Computed values

formula, symmetry, theory, remark, formation energy referenced to the Cm phases of Sn₂STe and Sn₂SSe [meV per atom]
Sn6S3Te2Se, Cm, WC, doubtful: it includes the strain energy of another functional's geometry, 6.878